DFT results

crystal	functional	remark	minimum energy thermochemically required for the reaction at 0 K [eV]
formation of the SiF2⁺/I⁻ ion pair in electron collisions with free SiF2I molecules	r²SCAN-D4//ωB97X-D3(BJ)	not checked against measurements	8.96